[r²SCAN] Sc3Ag (Imma, orthorhombic): H2O adsorption energy (r2SCAN) = -1.07 eV, NH3 adsorption energy (r2SCAN) = -1.14 eV, H2O adsorption energy minus NH3 adsorption energy with the r2SCAN meta-GGA functional = 0.073 eV
[r²SCAN] LaNi3PdGa(001) surface (P2/m, monoclinic): H2O adsorption energy (r2SCAN) = -0.76 eV
[r²SCAN] Zr3Ru(110) surface (I-42m, tetragonal), slab: large: H2O adsorption energy (r2SCAN) = -1.10 eV, NH3 adsorption energy (r2SCAN) = -1.26 eV, H2O adsorption energy minus NH3 adsorption energy with the r2SCAN meta-GGA functional = 0.163 eV
[r²SCAN] ZrIr7 (Fm-3m), (111) surface: H2O adsorption energy (r2SCAN) = -1.10 eV, NH3 adsorption energy (r2SCAN) = -1.41 eV, H2O adsorption energy minus NH3 adsorption energy with the r2SCAN meta-GGA functional = 0.306 eV
[r²SCAN] ordered Mg0.5Cd0.5Ag(110) surface (Fm-3m, cubic): H2O adsorption energy (r2SCAN) = -0.72 eV, NH3 adsorption energy (r2SCAN) = -0.90 eV, H2O adsorption energy minus NH3 adsorption energy with the r2SCAN meta-GGA functional = 0.179 eV
[r²SCAN] Bi2CuO4(001) surface (P4/ncc, tetragonal): H2O adsorption energy (r2SCAN) = -0.52 eV
[r²SCAN] ScCu2Si2 (I4/mmm, tetragonal): H2O adsorption energy (r2SCAN) = -0.78 eV, NH3 adsorption energy (r2SCAN) = -1.04 eV, H2O adsorption energy minus NH3 adsorption energy with the r2SCAN meta-GGA functional = 0.255 eV
[r²SCAN] TaRu5Si4 (R-3m, rhombohedral), slab: large: H2O adsorption energy (r2SCAN) = -1.14 eV, NH3 adsorption energy (r2SCAN) = -1.55 eV, H2O adsorption energy minus NH3 adsorption energy with the r2SCAN meta-GGA functional = 0.413 eV
[r²SCAN] RhCu3(112) surface (I4/mmm, tetragonal): H2O adsorption energy (r2SCAN) = -0.55 eV, NH3 adsorption energy (r2SCAN) = -1.08 eV, H2O adsorption energy minus NH3 adsorption energy with the r2SCAN meta-GGA functional = 0.53 eV
[r²SCAN] Ni6AlSi(112) surface (P4/mmm, tetragonal): H2O adsorption energy (r2SCAN) = -0.41 eV, NH3 adsorption energy (r2SCAN) = -0.89 eV, H2O adsorption energy minus NH3 adsorption energy with the r2SCAN meta-GGA functional = 0.484 eV
[r²SCAN] Ag8GaAl2(010) surface (C2/m, monoclinic), slab: large: H2O adsorption energy (r2SCAN) = -0.33 eV, NH3 adsorption energy (r2SCAN) = -0.63 eV, H2O adsorption energy minus NH3 adsorption energy with the r2SCAN meta-GGA functional = 0.298 eV
[r²SCAN] La2Ni4CuGe3(112) surface (P-4m2, tetragonal): H2O adsorption energy (r2SCAN) = -0.84 eV, NH3 adsorption energy (r2SCAN) = -0.91 eV, H2O adsorption energy minus NH3 adsorption energy with the r2SCAN meta-GGA functional = 0.073 eV
[r²SCAN] Er2MoO6(42-1) surface (C2/c, monoclinic), slab: large: H2O adsorption energy (r2SCAN) = -1.46 eV
[r²SCAN] CaYCu3(010) surface (Cmcm, orthorhombic): H2O adsorption energy (r2SCAN) = -0.79 eV, NH3 adsorption energy (r2SCAN) = -0.68 eV, H2O adsorption energy minus NH3 adsorption energy with the r2SCAN meta-GGA functional = -0.108 eV
[r²SCAN] Y3Co3Cu(100) surface (Cmcm, orthorhombic), slab: large: H2O adsorption energy (r2SCAN) = -1.19 eV, NH3 adsorption energy (r2SCAN) = -1.01 eV, H2O adsorption energy minus NH3 adsorption energy with the r2SCAN meta-GGA functional = -0.179 eV
[r²SCAN] La2SbCl2 (P-3m1), (0001) surface: H2O adsorption energy (r2SCAN) = -0.54 eV